Computed values

Q: What does optB86b-vdW on r2SCAN geometries give for solute Os atoms in zirconium boride (space group #191) (chemical potentials bounded by the elemental phases or spontaneous vacancy formation, competing compounds not considered) (remark: the same calculation in r2SCAN missed its lab check; may not be converged with the cell's size; this route is in doubt)?
A: The equilibrium Ea for Zr-vacancy-assisted diffusion from the ground-state site, Zr-rich is 10.02 eV and the equilibrium activation energy Q for diffusion via Zr vacancies in the B-rich limit, measured from its lowest-energy site is 6.63 eV.